* CuGa4Al (I4/mcm, No. 140), neutral Cu(i) defect, 24-atom cell, μi = μi(pure element): BEEF-vdW (remark: doubtful: it includes the strain energy of another functional's geometry) E_form 0.86 eV